DFT results

| formula | case | theory | calculated Eg [eV] |
|---|---|---|---|
| Pt2NiAg | (11-20)-oriented film, approximately 8 Å thick, with Cu on the outermost Ag sites | HSE06 | 0.00 |